First-principles data

| crystal | space group | case | functional | remark | result |
|---|---|---|---|---|---|
| the reaction AlH2(acac)* → AlH2* + acac* on Al/Cu-terminated η2-CuAl(001) (axes b < c < a) | - | acac: acetylacetonate | rev-vdW-DF2 | this method puts whole depositions too far uphill | reaction energy (each species adsorbed separately) 0.92 eV |
| (111)-oriented TiN with one NH on every N site of the next growth layer | - | O atom (bonded to C and Hf; accepting an H bond from N; one of 4 alike) of intact adsorbed Hf(OMe)4, coverage 1.08 per nm² | r2SCAN ΔSCF on r2SCAN+rVV10 geometries | its lab check passed, but had no case like this; an idealized termination; the hole is probably overscreened in this small cell | core-level O 1s binding energy (from the Fermi level, calibrated to one measured line) 530.67 eV |
| SiH4 adsorbed on Rh(111) precovered with 11.9 F per nm² | - | 1.01 nm² cell | rev-vdW-DF2 | this method missed its lab check on clean surfaces; it may split as it lands | adsorption energy (negative if bound) -0.86 eV |
| lone Ta adatom at a step of Ni(100) whose edge runs along a close-packed row | - | - | RPBE | the same calculation in r2SCAN+rVV10 missed its lab check on barriers; the adatom is metastable, as it's lower once it enters or rearranges the surface | hopping barrier on the upper terrace 1.082 eV; hopping barrier along the step's foot 0.505 eV; barrier for descending the step by a hop, from its upper edge 1.918 eV; Ehrlich-Schwoebel barrier by a hop (descent saddle less terrace saddle) 1.034 eV; barrier for descending the step by exchange, from its upper edge 0.423 eV; Ehrlich-Schwoebel barrier by exchange (descent saddle less terrace saddle) -0.461 eV |
| 4H-carborundum | - | nearest-neighbor Mg_Si–Sc_Si pair, 4H polytype, charge +1, spin 2, on the hexagonal site of Si and the quasi-cubic site of Si, about Cs symmetry | r2SCAN on HSE06 geometries | such values missed their lab check; the ground state is unsure; not corrected for spin contamination; values under 150 MHz may be the supercell's | zero-field splitting D (spin-spin part only) -397 MHz; size of the zero-field splitting E (spin-spin part only) 84 MHz |
| La₂O₃ with an amorphous structure | - | reaction La-O + H2O → La-OH + H-O of one molecule with one La-O bond, at one 2.45 Å bond picked for a low transition state, with the attacked La bonded to 6 O, and the leaving O to 4 La at angles of 91°, 102° and 152° to the bond, at the transition state | r2SCAN+rVV10 | a learned potential made the glass; other bonds change too; the attacked bond doesn't fully break | imaginary wavenumber with the rest of the glass held still 287 cm-1; distance from the attacked La to the leaving O 2.58 Å; distance from the attacked La to the molecule's O 2.77 Å; distance from the molecule's O to the transferred H 1.14 Å; distance from the leaving O to the transferred H 1.31 Å |
| zirconium mononitride (ZrN) | Fm-3m, No. 225 | Ir_N, rich limits set by the pure elements or spontaneous vacancies, ignoring other compounds | r2SCAN | not checked against measurements | solution energy (Zr-rich, Ir from bulk Ir) 2.73 eV; solution energy (N-rich, Ir from bulk Ir) 4.95 eV |
| gaseous Y(SiH3)Cl2 | - | name: dichloro(silyl)yttrium | binary-encounter-Bethe (BEB) theory on G0W0 levels//ωB97X-D3(BJ) | not checked against measurements | electron-impact ionization rate coefficient (Maxwellian electrons, kT = 2 eV) 6e-16 m³/s; electron-impact ionization rate coefficient (Maxwellian electrons, kT = 3 eV) 4.7e-15 m³/s; electron-impact ionization rate coefficient (Maxwellian electrons, kT = 5 eV) 2.8e-14 m³/s; electron-impact ionization rate coefficient (Maxwellian electrons, kT = 10 eV) 1.3e-13 m³/s |
| initially bare wurtzite ZnO(10-10), then modified (O replaced by 2 Cl: 1.5 per nm²) | - | recoil ejection of ZnCl from the surface, kick along the outward normal to the group ZnCl as a whole with ligands that it shared with its neighbours, which has 2 Zn-O, 1 Zn-Cl and 2 Cl-Zn bonds to the surface and whose Zn lies 2.85 Å below the highest atom, 1.34 nm² cell at 0 K | PBEsol on r2SCAN geometries | not checked against measurements | frozen-atom removal energy (to take neutral ZnCl far away with every atom frozen) 6.84 eV |
| gaseous InO2 | - | name: indium dioxide | G0W0@ωB97X-D3(BJ)//ωB97X-D3(BJ) | not checked against measurements | binding energy of occupied level 7 (counted from the highest, with levels of like energy grouped) 15.1 eV; binding energy of occupied level 8 (counted from the highest, with levels of like energy grouped) 23.8 eV; binding energy of occupied level 9 (counted from the highest, with levels of like energy grouped) 26.3 eV; binding energy of occupied level 10 (counted from the highest, with levels of like energy grouped) 27.7 eV; binding energy of occupied level 11 (counted from the highest, with levels of like energy grouped) 29.4 eV; binding energy of occupied level 12 (counted from the highest, with levels of like energy grouped) 31.3 eV |
| Ru | Fm-3m | in shear on (111) along [1-10], other stresses relaxed | r2SCAN | - | lowest phonon frequency (over a small supercell's wavevectors without the translations, negative if imaginary, at 7% shear strain) 2.22 THz |
| clean (10-10) surface of GaN | - | reaction H2O → OH* + H* (dissociative adsorption), 0.99 nm² cell | r2SCAN+rVV10 | not checked against measurements | reaction energy (from the separated reactants to the product) -2.13 eV; reaction energy (from the separated reactants to the product, at the best site found) -2.49 eV |
| hydrogenated amorphous silicon carbide (SiC:H) with 42% H (modelled as Si40C44H60) | - | reaction Si-C + HCl → Si-Cl + H-C of one molecule with one Si-C bond, at one 1.95 Å bond picked as typical, with the attacked Si bonded to 1 H and 3 C, and the leaving C to 4 Si at angles of 108°, 109° and 110° to the bond, in the product | r2SCAN+rVV10 | the glass is a bond-switching model | distance from the attacked Si to the leaving C 3.44 Å; distance from the attacked Si to the molecule's Cl 2.09 Å; distance from the molecule's Cl to the transferred H 5.46 Å; distance from the leaving C to the transferred H 1.10 Å |
| hafnium orthosilicate (HfSiO₄) | I4₁/amd, No. 141 | nearest-neighbor Ti_Hf–V_O pair, charge -2, spin 1, about Cs symmetry, nucleus: O with 1 Si at 1.61 Å, 1 Hf at 2.17 Å and 1 Ti at 2.21 Å, 2.21 Å from the atom with the most spin, mean of 2 alike | r2SCAN on HSE06 geometries | - | quadrupole coupling eQVzz/h of ¹⁷O -2.75 MHz; net spin on the atom (in its Voronoi cell) 0.023 electrons |
| CH3CH(CH3)NC(CH2)NCH(CH2)CH2 adsorbed on Ni/Si-terminated NiSi(010) (axes b < a < c) | - | - | optB88-vdW//rev-vdW-DF2 | the same calculation in rev-vdW-DF2 missed its lab check | formation energy (against CH4(g), NH3(g) and H2(g)) 5.38 eV |
| Al-doped antipolar orthorhombic Pbca HfO₂ with 12.5% Al on the cation sites and 3.12% charge-compensating O vacancies on the O sites | - | clamped to the polar phase's (111) plane at -2% biaxial strain, in its own lowest orientation, one quasi-random Hf28Al4O62 cell | r2SCAN+rVV10 | not checked against measurements; a more distorted form of the stress-free polar phase is lower | energy relative to the polar Pca21 film -30.1 meV per formula unit |
| In-Ga-Zn oxide (amorphous, 1:4:1 metal atomic ratio) | - | Zn atom (bonded to 5 O at 1.94 to 2.23 Å), defect-free, quenched sample 6 | LAK on r2SCAN geometries | such values missed their lab check; a learned potential made the glass | quadrupole coupling C_Q of ⁶⁷Zn 13.3 MHz |
| Nb on Hf's site in a stack of monoclinic HfO2(010) between Mo(110) electrodes | - | 2.4 Å from the electrode's outer plane at interface 1, at a site bonded to 1 Mo + 5 O, 9.4×10¹³ per cm² | r2SCAN | one site in one model; includes another atom's leaving its site; not checked against measurements | formation energy at the electrode's Fermi level (against bcc Nb and hcp Hf) 2.30 eV |
| gas-phase dissociative ionization e⁻ + AsMe2(SMe) → AsMe2 + SMe⁺ (rearranged) + 2 e⁻ | - | - | r2SCAN-D4//ωB97X-D3(BJ) | not checked against measurements | thermochemical threshold energy at 0 K 10.50 eV |
| Ga-Zn-O in the amorphous phase (Ga:Zn at. ratio 1:2) | - | O atom (neighbours Zn at 1.96 Å (which has 4 O), Zn at 2.00 Å (4 O), Zn at 2.01 Å (4 O), Zn at 2.03 Å (5 O)), defect-free, quenched sample 7, 1 eV broadening, energy scale calibrated to ZnO's measured peak | LAK with a full core hole on r2SCAN geometries | not checked against measurements; a learned potential made the glass | peak cross-section of the O K-edge absorption (1st of 4 peaks) 1.05 Mb; peak cross-section of the O K-edge absorption (2nd of 4 peaks) 0.94 Mb; peak cross-section of the O K-edge absorption (3rd of 4 peaks) 0.49 Mb; peak cross-section of the O K-edge absorption (4th of 4 peaks) 0.54 Mb |
| hydroxylated (001) face of monoclinic-phase HfO₂ bearing 7.6 bridging OH groups per square nanometer | - | C atom (bonded to 2 H, O and C) of intact adsorbed EtOH, coverage 0.95 per nm² | HSE06 ΔSCF on r2SCAN+rVV10 geometries | not checked against measurements | core-level C 1s binding-energy shift (relative to C bonded to 2 H, O and C in gaseous EtOH) -0.18 eV |
| unpassivated, adsorbate-free Si(001) surface, 2×1 | - | reaction Si(SiH3)4(g) → Si(SiH3)3* + SiH3* (dissociative adsorption; the two halves go to facing atoms of two dimer rows) at whichever two nearby dimer atoms give the lowest path (bare Si and bare Si), 2.36 nm² cell | RPBE//r2SCAN+rVV10 | r2SCAN+rVV10 missed its lab check on barriers; a barrierless path may exist; a lower path may exist; a spin crossing wasn't calculated; other bonds change too; the saddle covers only part of the step; the saddle may be that of another motion | activation barrier (from the adsorbed state) 0.23 eV; transition-state energy (relative to the separated reactants) 0.39 eV; reverse barrier 3.02 eV; overall barrier (largest rise from any state to a later one) 0.39 eV |
| bare MgO(100) | - | C atom (bonded to 3 H and N; one of 2 alike) of intact adsorbed SiH3(NMe2), coverage 0.71 per nm² | r2SCAN on r2SCAN+rVV10 geometries | - | Bader charge of C (ground state) 0.36 e; Bader charge of C (with the core hole, counting its charge) -0.78 e; adsorbate's gain of Bader electrons with the core hole (which overstates the charge transfer) 0.12 |
| product complex of the gas-phase ligand exchange Co(tmeda)Cl2 + SiH2I2 → Co(tmeda)ClI + SiH2ClI | - | quartet; tmeda: tetramethylethylenediamine | ωB97X-D3(BJ) | - | entropy at 298 K and 1 bar relative to the separated reactants -171.0 J/(mol K); total Hirshfeld charge on the first reactant's atoms 0.27 e; net spin population on the first reactant's atoms 2.90 |